Compound, Case, Theory, Remark, Impurity-induced excess boundary resistance (resistance × area) [fΩ m²], Resistance-area product [fΩ m²], Mean electron reflection probability [%], G/A (Landauer) [×10¹⁵ S/m²]
Zn at the symmetric Σ9 (114)[1-10] tilt GB in Cu (fcc), "substituting for Cu, 3.69 solute atoms per nm²", r²SCAN + Landauer transport, this method missed its lab check on pure metals' clean boundaries; a lower structure may exist; may not be converged, 0.014, 0.132, 13.0, 0.9855
substitutional Ta on Ti sites at the (131) twin boundary in C54 TiSi2, "2.74 solute atoms per nm², with a the shortest axis and c the longest", LAK + Landauer transport, the same calculation in r2SCAN missed its lab check on pure metals' clean boundaries; the solute hardly binds there; the solute's site lies off the boundary plane; may not be converged, 0.11, 2.02, 56.0, 0.2765
F-containing Σ7 (0001) CSL twist boundary in hcp Ru, "substituting for Ru, 2.26 solute atoms per nm²", PBEsol + Landauer transport, the same calculation in r2SCAN missed its lab check on pure metals' clean boundaries; the solute changed the boundary's structure; may not be converged, 0.061, 0.686, 53.5, 0.7796
H at the Σ3 (112)[1-10] CTB in BCC W, "interstitial, 2.71 solute atoms per nm²", r²SCAN + Landauer transport, this method missed its lab check on pure metals' clean boundaries; may not be converged, -0.008, 0.987, 45.3, 0.4584
magnesium-containing Σ = 13 (431)[-111] symmetrical tilt boundary in body-centred cubic Mo, "substituting for Mo, 0.99 solute atoms per nm²", LAK + Landauer transport, the same calculation in r2SCAN missed its lab check on pure metals' clean boundaries; may not be converged, 0.017, 0.880, 50.1, 0.5691
Mo_Si substitutional defect at the (011) twin boundary of MnP-type NiSi, 1.51 solute atoms per nm², PBEsol + Landauer transport, the same calculation in r2SCAN missed its lab check on pure metals' clean boundaries; the solute hardly binds there; the solute's site lies off the boundary plane; the solute changed the boundary's structure; may not be converged, 0.15, 1.93, 52.4, 0.2717
Mg substituting for Ni at the Σ3 (111)[1-10] symmetric tilt grain boundary in CsCl-type NiAl, 1.76 solute atoms per nm², LAK + Landauer transport, the same calculation in r2SCAN missed its lab check on pure metals' clean boundaries; may not be converged, 0.055, 0.773, 45.4, 0.5883
Ti solute at the Σ13(510)[001] symmetric tilt grain boundary of fcc Al, "substituting for Al, 0.82 solute atoms per nm²", r²SCAN + Landauer transport, this method missed its lab check on pure metals' clean boundaries; may not be converged, 0.081, 0.379, 35.6, 0.9384